{"compound": "monoclinic HfO2(010) between W(110) electrodes", "system": "O atom (bonded to 2 W at 2.08 to 2.29 Å and 2 Hf at 2.08 to 2.32 Å; 1.7 Å into the monoclinic HfO2(010) from the electrode's outer plane) in a stack", "method": "r2SCAN", "remark": "one small model of the interface", "ground-state QTAIM charge of O [e]": -1.33, "number of electrons gained by the core-ionized atom in bands within ~1 eV of EF": -0.04}
{"compound": "ordered Hf0.5Zr0.5O2", "space_group": "Pc", "system": "Ge at the Hf position (GeHf), polar orthorhombic phase, Hf and Zr in alternate (001) planes, charge -2", "method": "r2SCAN", "O Bader charge averaged over 2 atoms located 2.0 Å from the center of the defect [e]": -1.32, "O Bader charge (one atom, 2.1 Å from the defect center) [e]": -1.32, "O Bader charge (one atom, 2.4 Å from the defect center) [e]": -1.30, "O Bader charge (one atom, 2.5 Å from the defect center) [e]": -1.30, "O Bader charge averaged over 2 atoms located 2.7 Å from the center of the defect [e]": -1.30, "O Bader charge (one atom, 3.2 Å from the defect center) [e]": -1.33}
{"compound": "alpha-quartz silicon dioxide", "system": "complex formed by an O interstitial and P at the Si position (O_i–P_Si), charge -1, atom: O with 1 P at 1.58 Å and 1 Si at 1.84 Å, part of the defect", "method": "r2SCAN", "O Bader charge q (ground state) [e]": -1.53, "change in O Bader charge relative to the perfect crystal [e]": 0.09}
{"compound": "hydroxylated hexagonal La2O3(0001) (10.0 OH/nm²)", "system": "surface O atom (bonded to 5 La; 3.2 Å below the surface's top heavy atom; one of 4 alike)", "method": "r2SCAN on r2SCAN+rVV10 geometries", "remark": "one of several forms of this termination; the surface is metastable, as it has a lower form", "ground-state QTAIM charge of O [e]": -1.37, "initial-state O 1s CLS range over like atoms (max − min) [eV]": 0.25}
{"compound": "InGaZnO4 (amorphous, 6.9 surface OH per nm²)", "system": "O atom (in HMoO3; bonded to H and Mo; accepting an H bond from O, donating an H bond to O) of the adsorbed product of the step O-MoO2Cl* + H2O → O-MoO2(OH)* + HCl (earlier: MoO2Cl2 binds at O-H and loses Cl as HCl), coverage 0.86 per nm²", "method": "r2SCAN on r2SCAN+rVV10 geometries", "remark": "one small patch, and a learned potential made the glass; the surface is metastable, as it has a lower form; the product may have lower forms", "ground-state QTAIM charge of O [e]": -1.16, "Bader atomic charge q(O) in the core-hole final state, hole charge counted [e]": -0.71, "Bader electrons gained by the adsorbate upon core-hole creation (overestimates the charge transfer)": 0.29}
{"compound": "bare α-Al2O3(0001)", "system": "surface O atom (bonded to 3 Al, and to Hf of the adsorbate; level with the adsorbate-free surface's top heavy atom) beside the adsorbed product of the step HfCl3* → HfCl2* + Cl* (earlier: HfCl4 dissociates at its bond to Cl), coverage 0.73 per nm²", "method": "r2SCAN on r2SCAN+rVV10 geometries", "remark": "the product may have lower forms", "ground-state QTAIM charge of O [e]": -1.59, "Bader atomic charge q(O) in the core-hole final state, hole charge counted [e]": -0.93}
{"compound": "W(110)/a-Al2O3/W(110) stack with 6.2 extra O atoms per nm²", "system": "O atom (bonded to 4 Al at 1.78 to 1.95 Å; 3.3 Å into the amorphous Al2O3 from the electrode's outer plane) in a stack", "method": "r2SCAN", "remark": "one small model of the interface; the stack has a lower, rebuilt form", "ground-state QTAIM charge of O [e]": -1.75, "number of electrons gained by the core-ionized atom in bands within ~1 eV of EF": 0.00}
{"compound": "hydroxylated anatase TiO2(001), with 4.7 terminal OH per nm²", "system": "surface O atom (bonded to 2 Ti, and to Ti of the adsorbate; 1.0 Å below the adsorbate-free surface's top heavy atom) beside the adsorbed product of the step O-TiCl3* + H2O → O-TiCl2(OH)* + HCl (earlier: TiCl4 binds at O-H and loses Cl as HCl), coverage 0.78 per nm²", "method": "r2SCAN on r2SCAN+rVV10 geometries", "remark": "the real surface's full reconstruction is left out; the product may have lower forms", "ground-state QTAIM charge of O [e]": -1.14, "Bader atomic charge q(O) in the core-hole final state, hole charge counted [e]": -0.74}
{"compound": "bare monoclinic HfO2(-111)", "system": "surface O atom (bonded to 3 Hf, and to Hf of the adsorbate; 0.4 Å below the adsorbate-free surface's top heavy atom) beside intact adsorbed Hf(NEtMe)4, coverage 0.76 per nm²", "method": "r2SCAN on r2SCAN+rVV10 geometries", "ground-state QTAIM charge of O [e]": -1.38, "Bader atomic charge q(O) in the core-hole final state, hole charge counted [e]": -0.84}
{"compound": "cubic Sc2O3", "space_group": "Ia-3", "system": "vacancy of Sc, charge -3, on the Sc site with 6 O at 2.12 Å", "method": "r2SCAN", "O Bader charge averaged over 6 atoms located 2.4 Å from the center of the defect [e]": -1.31, "Sc Bader charge averaged over 6 atoms located 3.2 Å from the center of the defect [e]": 2.06, "Sc Bader charge averaged over 4 atoms located 3.7 Å from the center of the defect [e]": 2.05}
{"compound": "half-monolayer (2×1) phase of O in triply coordinated sites on Mo(110)", "system": "surface O atom (bonded to 3 Mo, and to Zr of the adsorbate; 0.1 Å above the adsorbate-free surface's top heavy atom; one of 2 alike) beside intact adsorbed Zr(NMe2)4, coverage 0.89 per nm²", "method": "r2SCAN on r2SCAN+rVV10 geometries", "remark": "partly dissociated, with a bond stretched by over 18%", "ground-state QTAIM charge of O [e]": -1.21, "Bader atomic charge q(O) in the core-hole final state, hole charge counted [e]": -0.81}
{"compound": "zincite (zinc(II) oxide)", "system": "complex formed by Na at the Zn position and Al at the Zn position (NaZn–AlZn), charge 0, atom: O with 1 Al at 1.75 Å, 2 Zn at 1.98 to 1.99 Å and 1 Na at 2.23 Å, 1.7 Å from the defect", "method": "r2SCAN", "O Bader charge q (ground state) [e]": -1.47, "change in O Bader charge relative to the perfect crystal [e]": -0.20}
{"compound": "Si(110):H with a single H on every topmost Si atom", "system": "O atom (in Cl2HMoO2; bonded to Mo, and to Si of the surface) of reacted MoO2Cl2 (turned into Cl2HMoO2 (with H from the slab, on Si)), coverage 0.80 per nm²", "method": "r2SCAN on r2SCAN+rVV10 geometries", "remark": "other products may be lower", "ground-state QTAIM charge of O [e]": -1.29}
{"compound": "Ru(0001) with 1 ML of H in fcc sites", "system": "O atom (in C4H10AlO; bonded to C and Al, and to Ru of the surface) of reacted AlMe2(OiPr) (split into C4H10AlO (on Ru) and CH4 (with H from the slab, with no bond to the surface)), coverage 0.99 per nm²", "method": "r2SCAN on r2SCAN+rVV10 geometries", "remark": "other products may be lower", "ground-state QTAIM charge of O [e]": -1.34, "Bader atomic charge q(O) in the core-hole final state, hole charge counted [e]": -0.82, "Bader electrons gained by the adsorbate upon core-hole creation (overestimates the charge transfer)": 0.45}
{"compound": "hydroxylated (111) surface of bixbyite-type In2O3 with a bridging OH coverage of 3.4 nm⁻²", "system": "surface O atom (bonded to H and 3 In; 0.3 Å below the surface's top heavy atom; one of 3 alike)", "method": "r2SCAN on r2SCAN+rVV10 geometries", "ground-state QTAIM charge of O [e]": -1.32, "Bader atomic charge q(O) in the core-hole final state, hole charge counted [e]": -0.86}
{"compound": "rutile stannic oxide", "system": "complex formed by Sb at the Sn position and In at the Sn position (SbSn–InSn), charge 0", "method": "r2SCAN", "O Bader charge averaged over 2 atoms located 1.3 Å from the center of the defect [e]": -1.28, "O Bader charge averaged over 4 atoms located 2.6 Å from the center of the defect [e]": -1.28, "O Bader charge averaged over 2 atoms located 3.4 Å from the center of the defect [e]": -1.28, "O Bader charge averaged over 2 atoms located 3.5 Å from the center of the defect [e]": -1.28, "O Bader charge averaged over 2 atoms located 3.9 Å from the center of the defect [e]": -1.29, "Sn Bader charge averaged over 2 atoms located 4.8 Å from the center of the defect [e]": 2.58}
{"compound": "rutile germanium oxide", "space_group": "P4_2/mnm", "system": "Sb at the Ge position (SbGe), charge +1, atom: O with 2 Ge at 1.89 Å and 1 Sb at 1.96 Å, 2.0 Å from the defect", "method": "r2SCAN", "O Bader charge q (ground state) [e]": -1.29, "change in O Bader charge relative to the perfect crystal [e]": 0.00}
{"compound": "bare (110) face of GaAs", "system": "O atom (bonded to C, and to Ga of the surface; accepting an H bond from O) of intact adsorbed acetylacetone (enol), coverage 0.74 per nm²", "method": "r2SCAN on r2SCAN+rVV10 geometries", "ground-state QTAIM charge of O [e]": -1.24}
{"compound": "hydroxylated monoclinic ZrO2(-111), with 4.5 bridging OH per nm²", "system": "surface O atom (bonded to H and Zr; accepting an H bond from O; 0.4 Å above the adsorbate-free surface's top heavy atom) beside intact adsorbed acetic acid, coverage 0.75 per nm²", "method": "r2SCAN on r2SCAN+rVV10 geometries", "remark": "at best metastable, as a reacted form is lower; a bond of the surface opens", "ground-state QTAIM charge of O [e]": -1.27, "Bader atomic charge q(O) in the core-hole final state, hole charge counted [e]": -0.82}
{"compound": "m-phase HfO2(010) film between TiN(001) contacts with 7.5 added oxygen atoms per square nanometer", "system": "O atom (bonded to 2 Ti at 1.87 to 1.98 Å and 1 Hf at 2.03 Å; 1.6 Å into the monoclinic HfO2(010) from the electrode's outer plane) in a stack", "method": "r2SCAN", "remark": "one small model of the interface", "ground-state QTAIM charge of O [e]": -1.19, "number of electrons gained by the core-ionized atom in bands within ~1 eV of EF": -0.01}
{"compound": "gaseous triisopropoxooxovanadium (VO(OiPr)3)", "system": "O atom (bonded to V), isolated molecule", "method": "r2SCAN on r2SCAN+rVV10 geometries", "ground-state QTAIM charge of O [e]": -0.81, "Bader atomic charge q(O) in the core-hole final state, hole charge counted [e]": -0.52}
{"compound": "gallium(III) nitride (GaN)", "space_group": "F-43m", "system": "N-site O at the (111) ISF, charge +1", "method": "r2SCAN", "Bader charge of O at the site nearest the fault plane [e]": -1.35, "shortest interatomic distance from O at the site adjacent to the fault plane (closest site) [Å]": 2.03, "QTAIM charge of O at a site remote from the fault [e]": -1.34, "dNN(O) far from the fault [Å]": 2.029}
{"compound": "bare (110) face of NiAl", "system": "O atom (in C5CrO5; bonded to Cr, and to 2 Al and Ni of the surface) of reacted Cr(CO)6 (split into C5CrO5 (on Al and Ni) and CO (on Ni)), coverage 1.08 per nm²", "method": "r2SCAN on r2SCAN+rVV10 geometries", "remark": "other products may be lower", "ground-state QTAIM charge of O [e]": -1.55, "Bader atomic charge q(O) in the core-hole final state, hole charge counted [e]": -0.97, "Bader electrons gained by the adsorbate upon core-hole creation (overestimates the charge transfer)": 0.57}
{"compound": "bare (110) face of RuAl", "system": "O atom (bonded to C, and to Ru of the surface; one of 3 alike) of intact adsorbed dicobalt hexacarbonyl tert-butylacetylene, coverage 1.00 per nm²", "method": "r2SCAN on r2SCAN+rVV10 geometries", "remark": "at best metastable, as a reacted form is lower", "ground-state QTAIM charge of O [e]": -1.12, "Bader atomic charge q(O) in the core-hole final state, hole charge counted [e]": -0.76, "Bader electrons gained by the adsorbate upon core-hole creation (overestimates the charge transfer)": 0.89, "initial-state O 1s CLS range over like atoms (max − min) [eV]": 0.06}
{"compound": "adsorbate-free cubic-phase TaN(100) with structural distortion", "system": "O atom (in OH; bonded to H, and to Ta of the surface; donating an H bond to O; one of 2 alike) of reacted H2O2 (split into 2 × OH (on Ta)), coverage 0.65 per nm²", "method": "r2SCAN on r2SCAN+rVV10 geometries", "remark": "the thin slab distorts; the surface is metastable, as it has a lower form; other products may be lower", "ground-state QTAIM charge of O [e]": -1.25, "Bader atomic charge q(O) in the core-hole final state, hole charge counted [e]": -0.80, "Bader electrons gained by the adsorbate upon core-hole creation (overestimates the charge transfer)": 0.46, "initial-state O 1s CLS range over like atoms (max − min) [eV]": 0.29}
{"compound": "(0001) face of AlN with three quarters of its outermost aluminum atoms bound to OH and the remainder to H2O", "system": "surface O atom (bonded to H and Al, and to Hf of the adsorbate; donating an H bond to O; level with the adsorbate-free surface's top heavy atom; one of 3 alike) beside reacted HfCl4 (split into Cl3Hf (on O) and Cl (with no bond to the surface)), coverage 1.00 per nm²", "method": "r2SCAN on r2SCAN+rVV10 geometries", "remark": "the slab has an unscreened polarization field; the surface is metastable, as it has a lower form; other products may be lower", "ground-state QTAIM charge of O [e]": -1.49, "Bader atomic charge q(O) in the core-hole final state, hole charge counted [e]": -0.90, "initial-state O 1s CLS range over like atoms (max − min) [eV]": 0.14}
{"compound": "4H-SiC(0001) slab with one H atom bonded to each top-layer Si atom", "system": "O atom (in ClMoO2; bonded to Mo; one of 2 alike) of the adsorbed product of the step Si-H* + MoO2Cl2 → Si-MoO2Cl* + HCl, coverage 1.02 per nm²", "method": "r2SCAN on r2SCAN+rVV10 geometries", "remark": "the product may have lower forms; less sure, as electrons probably drifted into a level that the hole pulls down", "Bader atomic charge q(O) in the core-hole final state, hole charge counted [e]": -0.52, "Bader electrons gained by the adsorbate upon core-hole creation (overestimates the charge transfer)": 0.45}
{"compound": "Ti2AlC", "space_group": "P63/mmc", "system": "interstitial O, most stable site, O next to 3 Al and 2 Ti", "method": "r2SCAN", "q_Bader(O) [e]": -1.79, "O Bader volume [Å³]": 12.5}